DFT-r2SCAN gives CsIO3 (space group Pmn21) a formation energy from the elements of -1.1 eV/atom. Experiment gives CsIO3 (phase not stated) a formation enthalpy of -526.3 kJ/mol (298 K).
DFT-PBEsol gives SbF3 (antimony(III) fluoride) (space group Cmcm, No. 63) a formation energy from the elements of -2.3 eV/atom. Measurements on SbF3 (orthorhombic, Ama2) find a formation enthalpy of -915.5 kJ/mol (298 K).
DFT-r2SCAN gives SrCuInS3 (space group Cmcm) a formation energy from the elements of -1.2 eV/atom.
BEEF-vdW predicts that AgCuGa2SeSTe2 (space group P1, No. 1) has a formation energy from the elements of -0.4 eV/atom.
r2SCAN+SOC gives BaSc2Zn2 (space group Cmmm, No. 65) a formation energy from the elements of -0.1 eV/atom.
DFT-r2SCAN gives Ca3SeC3 (space group Cmmm, No. 65) a formation energy from the elements of -0.8 eV/atom.
DFT-HSE06 predicts that LaAsO3 (space group R3m, No. 160) (remark: doubtful: it includes the strain energy of another functional's geometry) has a formation energy from the elements of -2.5 eV/atom.
MS2 predicts that TlMgInI2Br4 (space group C2) (remark: doubtful: it includes the strain energy of another functional's geometry) has a formation energy from the elements of -1.1 eV/atom.
AM05 gives Tl2GeClBr3 (space group Immm, No. 71) a formation energy from the elements of -0.8 eV/atom.
DFT-r2SCAN predicts that ScSbTe (space group P4/nmm, No. 129) has a formation energy from the elements of -0.9 eV/atom.
DFT-r2SCAN predicts that CGe5Si2 (space group Pmm2, No. 25) has a formation energy from the elements of 0.2 eV/atom.
r2SCAN+SOC predicts that NbWIrCu (space group Pmm2, No. 25) has a formation energy from the elements of -0.1 eV/atom.
PET-OMAD-S+D3(BJ) (machine-learned potential) predicts that BiSbSSe2 (space group P3m1, No. 156) has a formation energy from the elements of -0.4 eV/atom.
DFT-r2SCAN predicts that ordered Sc2P0.5As0.5Bi (space group P2/m, No. 10) has a formation energy from the elements of -1.2 eV/atom.
vdW-DF predicts that Cu2ZnSiO4 (space group C2/m, No. 12) has a formation energy from the elements of -1.6 eV/atom.
DFT-HSE06 predicts that Zn2GeSiSb2As2 (space group C2) has a formation energy from the elements of -0.1 eV/atom.
DFT (LDA) gives La3ZnCd2 (space group P4/mmm, No. 123) a formation energy from the elements of -0.3 eV/atom.
PET-MAD-S 1.6 (machine-learned potential) gives Sr2Rh3Zn (space group R-3m, No. 166) a formation energy from the elements of -0.4 eV/atom.
DFT-HSE06 gives BSi2Bi (space group I-42d, No. 122) (remark: doubtful: it includes the strain energy of another functional's geometry) a formation energy from the elements of 0.3 eV/atom.
DFT-r2SCAN predicts that γ-Nb4N3 (space group I4/mmm, No. 139) has a formation energy from the elements of -1.1 eV/atom.
PBEsol+D3(BJ) gives ordered NaLaSe1.5S0.5 (space group Cm, No. 8) a formation energy from the elements of -1.9 eV/atom.
MACE-MPA-0 (machine-learned potential) predicts that TiCoSi (space group P-62m, No. 189) has a formation energy from the elements of -0.8 eV/atom.
DFT-HSE06 predicts that Ag2PbTiS2Se2 (space group C2, No. 5) (remark: doubtful: it relaxed to a cell whose proportions differ from the given one's by over 8%) has a formation energy from the elements of -0.7 eV/atom.
r2SCAN+D4 predicts that Na2CuBi (space group Cmcm, No. 63) has a formation energy from the elements of -0.2 eV/atom.